First-principles data

* CoRh9Ir2 in P4/mmm: DFT (r2SCAN) ΔH_f 0.0 eV per atom
* orthorhombic Ni₃Ir in Pnma, #62: DFT (r2SCAN) ΔH_f 0.0 eV per atom
* trigonal Li₂NpBr₆ in P-31c, #163: r²SCAN+rVV10 ΔH_f -1.7 eV per atom
* cubic MnRh₅Se₈ in F-43m, #216: DFT (r2SCAN) ΔH_f -0.5 eV per atom
* monoclinic Rb₄IrO₄ in C2/m, #12: DFT (r2SCAN) ΔH_f -1.3 eV per atom
* rhombohedral BaPtZnIn in R3m, #160: DFT (r2SCAN) ΔH_f -0.6 eV per atom
* Ce2VWN6 in P21/c: DFT (r2SCAN) ΔH_f -1.3 eV per atom
* orthorhombic LaFe₄Al in Cmmm, #65: DFT (r2SCAN) ΔH_f 0.0 eV per atom
* orthorhombic Ta₃Rh₄Cu in Pmma, #51: DFT (r2SCAN) ΔH_f -0.5 eV per atom
* NdYBr3 in C2/m: r²SCAN+rVV10 ΔH_f -1.8 eV per atom
* monoclinic Mn₄Sb₃ in C2/m, #12: DFT (r2SCAN) ΔH_f -0.2 eV per atom
* tetragonal Fe₄Al₃Si in P4/mmm, #123: DFT (r2SCAN) ΔH_f -0.2 eV per atom
* hexagonal Hf₄SnSiC₂ in P-6m2, #187: DFT (r2SCAN) ΔH_f -0.8 eV per atom
* monoclinic NaEu₃Ti₄O₁₂ in Pm, #6: DFT (r2SCAN) ΔH_f -3.4 eV per atom
* tetragonal CuFe₂O₄ (cupric ferrite) in P4₁22, #91: r²SCAN+U ΔH_f -1.4 eV per atom; vs measured: CuFe2O4 (phase not stated): formation enthalpy -230.69 kcal/mol (single crystal, 298 K)
* Y2ZrGa9 in P4/mmm: DFT (r2SCAN) ΔH_f -0.5 eV per atom
* LaAgZn3 in Cmcm: DFT (r2SCAN) ΔH_f -0.3 eV per atom
* monoclinic V₂Ni₃Pd₄ in C2/m, #12: DFT (r2SCAN) ΔH_f -0.2 eV per atom
* monoclinic Ca₂Pd₃Sn₂ in C2/m, #12: DFT (r2SCAN) ΔH_f -0.7 eV per atom
* V2Ni in P42/mnm: DFT (r2SCAN) ΔH_f -0.2 eV per atom
* Ni5(TeO3)4Cl2 in C2/c: r²SCAN+U+rVV10 ΔH_f -1.2 eV per atom
* tetragonal ScMg₂Ni in I4/mmm, #139: DFT (r2SCAN) ΔH_f -0.2 eV per atom
* monoclinic CoV₂S₆ in C2/m, #12: r²SCAN+rVV10 ΔH_f -0.7 eV per atom
* monoclinic La₃Rh₇P₄ in C2/m, #12: DFT (r2SCAN) ΔH_f -1.1 eV per atom
* triclinic CsSn₂VF₈ in P-1, #2: r²SCAN+U ΔH_f -2.8 eV per atom
* orthorhombic Sr₃CoTaO₇ in Aea2, #41: r²SCAN+U ΔH_f -2.9 eV per atom
* gamma-indium sesquiselenide: r²SCAN+rVV10 ΔH_f -0.7 eV per atom; vs measured: In2Se3 (hexagonal): formation enthalpy -326 kJ/mol
* tetragonal CrZrSnO₆ in P4₂nm, #102: r²SCAN+U ΔH_f -2.5 eV per atom
* RbCl2F7 in P-1: DFT (r2SCAN) ΔH_f -1.2 eV per atom
* monoclinic Sc₄Zr₂Sn₃C₃ in C2/c, #15: DFT (r2SCAN) ΔH_f -0.8 eV per atom
* hexagonal Zr₃Ta₂Ge₃ in P6₃/mcm, #193: DFT (r2SCAN) ΔH_f -0.7 eV per atom
* hexagonal EuNiGeH₂ in P6₃/mmc, #194: DFT (r2SCAN) ΔH_f -0.5 eV per atom